Calculated properties

reaction Ti(N(CH3)2)N* → TiN* + N(CH3)2* on N/Ti-terminated TiN(100) | r2SCAN+rVV10//rev-vdW-DF2 (remark: the same calculation in rev-vdW-DF2 missed its lab check) | transition-state energy relative to the adsorbed reactant 2.03 eV